Simulation summary

TlCdRhI6 [P312] by r2SCAN → calculated band gap 1.29 eV